DFT results

## am-InGaZnO4, O atom (bonded to 2 Ga and 1 Zn; 3.73 Å from the defect) at interstitial H (charge +1; as a hydroxyl; nearest metals Ga at 2.5 Å, Ga at 2.6 Å, In at 2.6 Å, Ga at 2.9 Å and Zn at 3.1 Å)
r²SCAN results
remark: not checked against measurements; a learned potential made the glass; without the cell's charged background, about 0.2 eV higher per unit of positive charge; with the core hole its sign may differ
initial-state O 1s binding-energy shift (relative to its element's mean in the defect-free film): 0.17 eV
initial-state O 1s binding-energy shift (relative to the same atom without the defect): 0.32 eV